Calculated properties

AlN (aluminium nitride), Ce on the Al site (Ce_{Al}), neutral, 1 unpaired electron, 1e20 defects/cm³, averaged over directions by r²SCAN + T-matrix and Boltzmann transport (remark: this method missed its lab check; leaves out scattering by the defect's spin or reorientation) -> lattice thermal conductivity suppression (1 − κL/κL,0) at room temperature 68 %, defect contribution to the thermal resistivity at room temperature 6.2 m K/kW
bixbyite diindium trioxide, Cd on the In site (Cd_{In}), C2-symmetric In site, charge -1, no free-carrier scattering, 1e20 defects/cm³ by HSE06 (partly with r²SCAN force constants) + T-matrix and Boltzmann transport (remark: the same calculation in r2SCAN missed its lab check on dopants that give free carriers; the defect's scattering is probably a little low) -> lattice thermal conductivity suppression (1 − κL/κL,0) at room temperature 3.5 %, defect contribution to the thermal resistivity at room temperature 2.8 m K/kW
3C-SiC (F-43m), Cu on Si's site, charge -1, 2 unpaired electrons, no free-carrier scattering, 1e20 defects/cm³ by PBEsol (partly with r²SCAN force constants) + T-matrix and Boltzmann transport (remark: the same calculation in r2SCAN missed its lab check on dopants that give free carriers; the defect's scattering is probably a little low; leaves out scattering by the defect's spin or reorientation; may not be converged in the phonon mesh; rough, as its electronic state depends on the k-points; sensitive to a small gap between the defect's levels) -> lattice thermal conductivity suppression (1 − κL/κL,0) at room temperature 78 %, defect contribution to the thermal resistivity at room temperature 7.3 m K/kW